DFT results

Ti5GeSi2 (Cmcm), (110) surface
functional: r²SCAN
work function φ: 4.59 eV